r²SCAN+D3(BJ) gives ordered MoS0.75Se1.25 (P3m1, trigonal) a cell length a of 3.251 angstrom and a lattice parameter c of 25.52 angstrom.